Simulation summary

HSE06 on r2SCAN+rVV10 geometries run on ZrO₂:Al (Pca2₁, 6.25% cation-site substitution, 1.56% of O sites vacant for charge balance), film orientation (111), biaxial strain +2%, one Zr₃₀Al₂O₆₃ SQS, switching path: uniform, via Pbcm, oxygen through the cation planes (remark: not checked against measurements; the polar phase is strongly distorted) finished: switching barrier = 174.7 meV per formula unit
r2SCAN+rVV10 run on polar orthorhombic (Pca21) HfO2 with Sb on 18.8% of the cation sites and compensating vacancies on 4.69% of the O sites, stress-free, one quasi-random Hf26Sb6O61 cell, uniform polarization reversal with oxygen crossing the cation planes, through Pbcm (remark: not checked against measurements) finished: switching barrier = 181.0 meV per formula unit, energy of the reversed state relative to the start, with the dopants left in place = 57.6 meV per formula unit, spontaneous polarization (half the charge switched along c) = 74.7 μC/cm²
r2SCAN meta-GGA run on polar orthorhombic (Pca21) HfO2 with La on 6.25% of the cation sites and compensating vacancies on 1.56% of the O sites, with the dopants filling adjacent cation planes in turn, normal to the polar phase's c axis, stress-free, Hf30La2O63 cell, uniform polarization reversal through the tetragonal structure (remark: not checked against measurements; the tetragonal structure is distorted) finished: switching barrier = 67.7 meV per formula unit, energy of the reversed state relative to the start, with the dopants left in place = 41.3 meV per formula unit, spontaneous polarization (half the charge switched along c) = 48.5 μC/cm²
r2SCAN+rVV10 run on wurtzite AlN with Zn on 25% of the cation sites and W on 8.33% of the cation sites, stress-free, one quasi-random Al32Zn12W4N48 cell, lowest unconstrained path found for polarization reversal in 48 formula units (remark: not checked against measurements) finished: switching barrier = 87.9 meV per formula unit
r2SCAN meta-GGA run on polar orthorhombic (Pca21) ZrO₂ with Y on 6.25% of the cation sites and Ta on 6.25% of the cation sites, (001) film with ε_xx = ε_yy = +2% in the film plane, one Zr₂₈Y₂Ta₂O₆₄ SQS supercell, homogeneous reversal, former spacer layers carrying the polarization afterwards and former polar layers acting as spacers (remark: not checked against measurements) finished: switching barrier = 5.5 meV per formula unit, energy of the reversed state relative to the start, with the dopants left in place = -2.0 meV per formula unit, spontaneous polarization (half the charge switched along c) = 41.1 μC/cm²
DFT-LDA run on wurtzite GaN with Lu on 16.7% of the cation sites, (0001) film at +3% biaxial strain, one quasi-random Ga40Lu8N48 cell, lowest unconstrained path found for polarization reversal in 48 formula units (remark: not checked against measurements) finished: switching barrier = 80.3 meV per formula unit
DFT-LDA run on wurtzite Al₀.₆₇Sc₀.₃₃N doped with 8.33% B on the cation sites, biaxially strained (-3%) (0001) film, single Al₂₈Sc₁₆B₄N₄₈ SQS, coherent polarization reversal through the layered hexagonal phase (remark: not checked against measurements) finished: switching barrier = 301.9 meV per formula unit, energy of the reversed state relative to the start, with the dopants left in place = 13.4 meV per formula unit
HSE06 on r2SCAN+rVV10 geometries run on wurtzite GaN doped with 25% Y on the cation sites, stress-free, one Ga₃₆Y₁₂N₄₈ SQS, most favourable unconstrained ferroelectric reversal path identified in a cell of 48 f.u. (remark: not checked against measurements) finished: switching barrier = 76.6 meV per formula unit